We ran PBEsol on HSE06 geometries on Si on Hf's site next to Y on Hf's site in monoclinic HfO2 (P21/c) (charge 0, spin 1/2, about C1 symmetry, nucleus: O with 1 Si at 1.74 Å, 1 Hf at 2.24 Å and 1 Y at 2.77 Å, 2.13 Å from the atom with the most spin) (remark: a lower, rearranged state exists) and found that its ¹⁷O Fermi contact term is -45.4 MHz, its A_dip(¹⁷O) (A∥ = A_iso + 2A_dip) is -66.8 MHz, its ¹⁷O C_Q is 7.38 MHz and its Voronoi spin population of the atom is 0.425 electrons.
When Hf on Al's site next to N on O's site in θ-Al2O3 (C2/m) (charge -1, spin 1/2, on the Al site with 6 O at a mean 1.93 Å and the O site with 4 Al at a mean 1.93 Å, about Cs symmetry, nucleus: O with 3 Al at 1.77 to 1.86 Å, 3.4 Å from the atom with the most spin) is calculated with r2SCAN on HSE06 geometries (remark: in a test radical the isotropic part was over 25% off the all-electron value), the ¹⁷O Fermi contact term is -37.3 MHz and the A_dip(¹⁷O) (A∥ = A_iso + 2A_dip) is -3.81 MHz.
We ran DFT-HSE06 on N on O's site next to N on O's site in monoclinic ZrO2 (P21/c) (charge +3, spin 1/2, on the O site with 3 Zr at a mean 2.09 Å and the O site with 3 Zr at a mean 2.09 Å, about C1 symmetry, nucleus: O with 4 Zr at 2.15 to 2.27 Å, 2.99 Å from the atom with the most spin) and found that its ¹⁷O Fermi contact term is -2.84 MHz, its A_dip(¹⁷O) (A∥ = A_iso + 2A_dip) is -2.20 MHz, its Voronoi spin population of the atom is 0.014 electrons and its l = 1 component of the spin population in the atom's PAW sphere is 0.010 electrons.
We ran r2SCAN on HSE06 geometries on the complex formed by substitutional Hf on the Ge site and an O monovacancy in alpha-quartz GeO2 (charge +1, spin 1/2, about C1 symmetry, nucleus: O with 2 Ge at 1.74 Å, 4.43 Å from the atom with the most spin) (remark: this charge is never the stable one; in a test radical the isotropic part was over 25% off the all-electron value) and found that its ¹⁷O Fermi contact term is -9.35 MHz and its A_dip(¹⁷O) (A∥ = A_iso + 2A_dip) is -1.17 MHz.